Relaxed structures from a DFT study of HCHO adsorbed on Ru(0001) precovered with 9.8 CO per nm²

They can include metastable forms and reference structures, such as a clean host or a free molecule. Learned potentials proposed many of the starting structures, and made any amorphous part.

A slab (C11H2O11Ru64), relaxed in rev-vdW-DF2 with the first 32 atoms held:
88
Lattice="10.8425 0 0 -5.4212 9.3898 0 0 0 22.5" pbc="T T F"
Ru 0 1.565 6
Ru 2.711 1.565 6
Ru 5.421 1.565 6
Ru 8.132 1.565 6
Ru -1.355 3.912 6
Ru 1.355 3.912 6
Ru 4.066 3.912 6
Ru 6.777 3.912 6
Ru -2.711 6.26 6
Ru 0 6.26 6
Ru 2.711 6.26 6
Ru 5.421 6.26 6
Ru -4.066 8.607 6
Ru -1.355 8.607 6
Ru 1.355 8.607 6
Ru 4.066 8.607 6
Ru 1.355 0.783 8.138
Ru 4.066 0.783 8.138
Ru 6.777 0.783 8.138
Ru 9.487 0.783 8.138
Ru 0 3.13 8.138
Ru 2.711 3.13 8.138
Ru 5.421 3.13 8.138
Ru 8.132 3.13 8.138
Ru -1.355 5.477 8.138
Ru 1.355 5.477 8.138
Ru 4.066 5.477 8.138
Ru 6.777 5.477 8.138
Ru -2.711 7.825 8.138
Ru 0 7.825 8.138
Ru 2.711 7.825 8.138
Ru 5.421 7.825 8.138
Ru -1.354 3.903 10.234
Ru 4.075 3.902 10.233
Ru 6.783 3.896 10.246
Ru -2.692 6.266 10.234
Ru 5.411 6.268 10.235
Ru -1.352 8.594 10.24
Ru 1.363 8.61 10.239
Ru 4.074 8.593 10.241
Ru 0.016 1.568 10.25
Ru 2.705 1.569 10.254
Ru 5.441 1.565 10.256
Ru 8.121 1.566 10.256
Ru 1.363 3.907 10.282
Ru 0.006 6.26 10.275
Ru 2.717 6.257 10.274
Ru -4.057 8.603 10.257
Ru 0.026 3.106 12.347
Ru 2.683 3.102 12.347
Ru 6.779 5.491 12.331
Ru 1.357 0.828 12.356
Ru 4.055 0.786 12.368
Ru 6.779 0.803 12.4
Ru 9.506 0.786 12.365
Ru 5.442 3.116 12.435
Ru 8.12 3.117 12.436
Ru 1.358 5.427 12.354
Ru -1.357 5.504 12.427
Ru 4.075 5.506 12.43
Ru -2.696 7.82 12.401
Ru -0.026 7.824 12.415
Ru 2.742 7.82 12.42
Ru 5.415 7.82 12.397
C -1.394 3.965 13.835
C 4.127 3.963 13.834
C -4.049 8.549 13.821
C 1.368 8.475 13.871
C 6.765 2.455 13.955
C -1.207 6.938 13.953
C 3.886 6.925 13.961
C 4.042 0.793 14.283
C 9.512 0.796 14.281
C 6.776 5.516 14.256
O 1.351 5.513 14.482
O 3.908 3.842 15.001
O -1.2 3.852 15.008
O 1.354 8.584 15.049
O -4.067 8.725 14.995
O 6.778 2.383 15.132
O -1.27 6.986 15.13
O 3.97 6.977 15.135
H 1.354 3.601 15.214
O 4.04 0.794 15.432
O 9.509 0.798 15.43
C 1.348 4.689 15.398
O 6.773 5.526 15.404
H 1.339 5.06 16.437

A slab (C11H2O11Ru64), relaxed in rev-vdW-DF2 with the first 32 atoms held:
88
Lattice="10.8425 0 0 -5.4212 9.3898 0 0 0 22.5" pbc="T T F"
Ru 0 1.565 6
Ru 2.711 1.565 6
Ru 5.421 1.565 6
Ru 8.132 1.565 6
Ru -1.355 3.912 6
Ru 1.355 3.912 6
Ru 4.066 3.912 6
Ru 6.777 3.912 6
Ru -2.711 6.26 6
Ru 0 6.26 6
Ru 2.711 6.26 6
Ru 5.421 6.26 6
Ru -4.066 8.607 6
Ru -1.355 8.607 6
Ru 1.355 8.607 6
Ru 4.066 8.607 6
Ru 1.355 0.783 8.138
Ru 4.066 0.783 8.138
Ru 6.777 0.783 8.138
Ru 9.487 0.783 8.138
Ru 0 3.13 8.138
Ru 2.711 3.13 8.138
Ru 5.421 3.13 8.138
Ru 8.132 3.13 8.138
Ru -1.355 5.477 8.138
Ru 1.355 5.477 8.138
Ru 4.066 5.477 8.138
Ru 6.777 5.477 8.138
Ru -2.711 7.825 8.138
Ru 0 7.825 8.138
Ru 2.711 7.825 8.138
Ru 5.421 7.825 8.138
Ru 0.006 1.581 10.241
Ru 2.714 1.578 10.243
Ru -1.35 3.904 10.235
Ru 4.069 3.905 10.235
Ru -4.057 8.595 10.243
Ru -1.362 8.595 10.242
Ru 1.361 8.618 10.233
Ru 4.083 8.595 10.242
Ru 5.435 1.565 10.258
Ru 8.127 1.567 10.259
Ru 1.36 3.903 10.282
Ru 6.783 3.913 10.252
Ru -2.688 6.276 10.251
Ru 0.01 6.263 10.276
Ru 2.714 6.259 10.276
Ru 5.409 6.272 10.254
Ru 0.013 3.126 12.349
Ru -2.704 7.83 12.34
Ru 5.422 7.83 12.337
Ru 1.357 0.801 12.407
Ru 4.067 0.786 12.374
Ru 6.777 0.803 12.381
Ru 9.492 0.786 12.373
Ru 2.696 3.121 12.35
Ru 5.441 3.127 12.435
Ru 8.116 3.126 12.44
Ru 1.358 5.425 12.359
Ru -1.353 5.51 12.426
Ru 4.07 5.514 12.429
Ru 6.781 5.54 12.368
Ru -0.026 7.829 12.416
Ru 2.738 7.828 12.417
C -1.396 3.969 13.838
C 4.124 3.963 13.832
C -1.173 6.944 13.932
C 3.876 6.935 13.936
C 1.363 8.404 13.875
C 6.775 2.636 13.974
C 1.351 0.811 14.301
C 4.231 0.78 14.279
C 9.316 0.788 14.277
C 6.775 5.695 14.278
O 1.357 5.52 14.491
O -1.199 3.861 15.011
O 3.905 3.85 15.002
O 1.356 8.55 15.049
O 6.775 2.53 15.147
O -1.329 7.045 15.098
O 4.037 7.044 15.1
H 1.351 3.611 15.23
O 4.333 0.781 15.424
O 9.211 0.792 15.421
C 1.354 4.698 15.408
O 6.772 5.765 15.426
O 1.35 0.833 15.457
H 1.355 5.071 16.447

A slab (C11H2O11Ru64), relaxed in rev-vdW-DF2 with the first 32 atoms held:
88
Lattice="10.8425 0 0 -5.4212 9.3898 0 0 0 22.5" pbc="T T F"
Ru 0 1.565 6
Ru 2.711 1.565 6
Ru 5.421 1.565 6
Ru 8.132 1.565 6
Ru -1.355 3.912 6
Ru 1.355 3.912 6
Ru 4.066 3.912 6
Ru 6.777 3.912 6
Ru -2.711 6.26 6
Ru 0 6.26 6
Ru 2.711 6.26 6
Ru 5.421 6.26 6
Ru -4.066 8.607 6
Ru -1.355 8.607 6
Ru 1.355 8.607 6
Ru 4.066 8.607 6
Ru 1.355 0.783 8.138
Ru 4.066 0.783 8.138
Ru 6.777 0.783 8.138
Ru 9.487 0.783 8.138
Ru 0 3.13 8.138
Ru 2.711 3.13 8.138
Ru 5.421 3.13 8.138
Ru 8.132 3.13 8.138
Ru -1.355 5.477 8.138
Ru 1.355 5.477 8.138
Ru 4.066 5.477 8.138
Ru 6.777 5.477 8.138
Ru -2.711 7.825 8.138
Ru 0 7.825 8.138
Ru 2.711 7.825 8.138
Ru 5.421 7.825 8.138
Ru 0.017 1.565 10.242
Ru 2.699 1.57 10.235
Ru 5.439 1.567 10.247
Ru -1.354 3.905 10.239
Ru 4.08 3.91 10.233
Ru -2.698 6.263 10.241
Ru -1.351 8.588 10.233
Ru 1.364 8.61 10.234
Ru 8.126 1.574 10.256
Ru 1.361 3.908 10.274
Ru 6.787 3.896 10.255
Ru 0.003 6.255 10.275
Ru 2.719 6.256 10.282
Ru 5.416 6.263 10.254
Ru -4.058 8.601 10.256
Ru 4.071 8.593 10.251
Ru 4.055 0.774 12.331
Ru 4.077 5.516 12.348
Ru 2.745 7.815 12.346
Ru 1.357 0.79 12.396
Ru 6.781 0.8 12.44
Ru 9.494 0.765 12.367
Ru 0.021 3.106 12.422
Ru 2.691 3.108 12.43
Ru 5.444 3.121 12.433
Ru 8.114 3.119 12.396
Ru -1.367 5.501 12.417
Ru 1.4 5.501 12.354
Ru 6.768 5.484 12.369
Ru -2.698 7.815 12.402
Ru -0.023 7.814 12.425
Ru 5.383 7.801 12.357
C 4.053 3.834 13.833
C -4.009 8.615 13.82
C 1.29 8.616 13.836
C -1.226 3.974 13.872
C 6.678 2.285 13.956
C 1.361 2.567 13.961
C -1.201 6.963 13.952
C 4.027 0.762 14.256
C 9.49 0.752 14.281
C 6.756 5.488 14.283
O 1.322 5.465 14.483
O -1.339 3.922 15.048
O 4.048 4.084 15
O 1.482 8.498 15.009
O -4.168 8.551 14.995
O 6.746 2.327 15.132
O 1.363 2.467 15.135
O -1.267 6.999 15.129
H 2.976 6.42 15.219
O 4.014 0.757 15.404
O 9.487 0.752 15.43
O 6.756 5.488 15.432
C 2.029 5.883 15.4
H 1.699 5.705 16.438

A slab (C11H2O11Ru64), relaxed in rev-vdW-DF2 with the first 32 atoms held:
88
Lattice="10.8425 0 0 -5.4212 9.3898 0 0 0 22.5" pbc="T T F"
Ru 0 1.565 6
Ru 2.711 1.565 6
Ru 5.421 1.565 6
Ru 8.132 1.565 6
Ru -1.355 3.912 6
Ru 1.355 3.912 6
Ru 4.066 3.912 6
Ru 6.777 3.912 6
Ru -2.711 6.26 6
Ru 0 6.26 6
Ru 2.711 6.26 6
Ru 5.421 6.26 6
Ru -4.066 8.607 6
Ru -1.355 8.607 6
Ru 1.355 8.607 6
Ru 4.066 8.607 6
Ru 1.355 0.783 8.138
Ru 4.066 0.783 8.138
Ru 6.777 0.783 8.138
Ru 9.487 0.783 8.138
Ru 0 3.13 8.138
Ru 2.711 3.13 8.138
Ru 5.421 3.13 8.138
Ru 8.132 3.13 8.138
Ru -1.355 5.477 8.138
Ru 1.355 5.477 8.138
Ru 4.066 5.477 8.138
Ru 6.777 5.477 8.138
Ru -2.711 7.825 8.138
Ru 0 7.825 8.138
Ru 2.711 7.825 8.138
Ru 5.421 7.825 8.138
Ru 8.153 1.558 10.249
Ru -1.35 3.895 10.243
Ru 1.353 3.898 10.247
Ru 6.788 3.898 10.247
Ru -2.715 6.264 10.238
Ru 0.011 6.264 10.235
Ru 2.711 6.26 10.247
Ru 5.431 6.257 10.243
Ru -4.06 8.592 10.242
Ru 1.358 8.592 10.24
Ru 4.072 8.61 10.235
Ru -0.014 1.558 10.25
Ru 2.721 1.569 10.259
Ru 5.419 1.571 10.261
Ru 4.071 3.91 10.273
Ru -1.347 8.608 10.27
Ru 4.064 0.772 12.346
Ru -1.355 5.49 12.337
Ru 4.069 5.472 12.334
Ru 1.368 0.778 12.361
Ru 6.768 0.78 12.359
Ru 9.485 0.794 12.397
Ru -0.024 3.105 12.409
Ru 2.765 3.126 12.404
Ru 5.363 3.125 12.405
Ru 8.161 3.105 12.41
Ru 1.343 5.502 12.413
Ru 6.792 5.503 12.415
Ru -2.72 7.816 12.395
Ru 0.013 7.815 12.398
Ru 2.687 7.806 12.423
Ru 5.444 7.804 12.429
C -1.337 8.548 13.826
C -1.362 2.408 13.94
C 1.143 3.975 13.869
C 6.999 3.976 13.87
C 4.079 8.457 13.884
C 1.532 6.944 13.953
C 6.571 6.932 13.961
O 4.066 3.325 14.068
C 1.395 0.814 14.281
C 6.731 0.818 14.279
C 4.063 4.703 14.349
C -1.356 5.557 14.264
H 3.155 5.001 14.885
H 4.969 5.002 14.888
O 1.246 3.909 15.046
O 6.885 3.907 15.046
O -1.358 8.703 15.002
O 9.488 2.342 15.115
O 1.458 6.974 15.129
O 6.662 6.966 15.134
O 4.061 8.57 15.06
O 1.4 0.83 15.428
O 6.717 0.837 15.426
O -1.358 5.589 15.41

A slab (C11H2O11Ru64), relaxed in rev-vdW-DF2 with the first 32 atoms held:
88
Lattice="10.8425 0 0 -5.4212 9.3898 0 0 0 22.5" pbc="T T F"
Ru 0 1.565 6
Ru 2.711 1.565 6
Ru 5.421 1.565 6
Ru 8.132 1.565 6
Ru -1.355 3.912 6
Ru 1.355 3.912 6
Ru 4.066 3.912 6
Ru 6.777 3.912 6
Ru -2.711 6.26 6
Ru 0 6.26 6
Ru 2.711 6.26 6
Ru 5.421 6.26 6
Ru -4.066 8.607 6
Ru -1.355 8.607 6
Ru 1.355 8.607 6
Ru 4.066 8.607 6
Ru 1.355 0.783 8.138
Ru 4.066 0.783 8.138
Ru 6.777 0.783 8.138
Ru 9.487 0.783 8.138
Ru 0 3.13 8.138
Ru 2.711 3.13 8.138
Ru 5.421 3.13 8.138
Ru 8.132 3.13 8.138
Ru -1.355 5.477 8.138
Ru 1.355 5.477 8.138
Ru 4.066 5.477 8.138
Ru 6.777 5.477 8.138
Ru -2.711 7.825 8.138
Ru 0 7.825 8.138
Ru 2.711 7.825 8.138
Ru 5.421 7.825 8.138
Ru 0.018 1.568 10.243
Ru 2.71 1.58 10.25
Ru 5.437 1.567 10.242
Ru 8.126 1.566 10.237
Ru -1.337 3.909 10.246
Ru 1.372 3.898 10.249
Ru 4.067 3.905 10.235
Ru 6.785 3.904 10.243
Ru 2.725 6.264 10.24
Ru 5.422 6.258 10.248
Ru -4.054 8.616 10.245
Ru 4.068 8.596 10.235
Ru -2.705 6.256 10.274
Ru -0.006 6.258 10.261
Ru -1.353 8.596 10.26
Ru 1.359 8.599 10.27
Ru 9.477 0.774 12.338
Ru 6.784 5.476 12.336
Ru 0.008 7.83 12.347
Ru 1.366 0.814 12.408
Ru 4.077 0.773 12.361
Ru 6.78 0.793 12.393
Ru 0.036 3.115 12.41
Ru 2.701 3.124 12.396
Ru 5.451 3.118 12.429
Ru 8.118 3.102 12.416
Ru -1.379 5.528 12.404
Ru 1.354 5.484 12.36
Ru 4.07 5.505 12.422
Ru -2.68 7.778 12.405
Ru 2.726 7.817 12.397
Ru 5.394 7.821 12.414
C 1.416 8.619 13.825
C 1.298 2.317 13.94
C -1.299 3.68 13.872
C 4.2 3.97 13.882
C -4.222 8.757 13.868
C 6.776 2.588 13.962
C 4.254 6.936 13.955
O -2.196 6.551 14.069
C 4.061 0.72 14.28
C 9.417 0.736 14.265
C 1.301 5.498 14.28
C 7.452 5.865 14.351
H 7.647 4.93 14.889
H 6.742 6.503 14.889
O -1.296 3.813 15.048
O 1.274 8.561 15.001
O -4.116 8.703 15.046
O 1.361 2.345 15.115
O 6.788 2.492 15.135
O 4.089 3.929 15.058
O 4.188 6.979 15.13
O 4.052 0.698 15.427
O 9.388 0.719 15.411
O 1.279 5.501 15.427
